DFT results

At the PET-OMat-S (machine-learned potential) level, the lanthanum gallium nickel oxide La2GaNiO6 in R-3, #148 shows a volume per atom of 12 Å³/atom.
At the MACE-MPA-0 (machine-learned potential) level, intermetallic Zr8NiPtGa2 in P422, #89 shows a volume per atom of 20 Å³/atom.
According to DFT (PBEsol), TaVIr10 in Imm2 has a volume per atom of 14 Å³/atom.
At the HSE12s level, intermetallic ScAu6Zn in C2/m, #12 (P4/mmm-ordered) shows a DOS within ~0.4 eV of E_F of 0.360 states/eV per atom.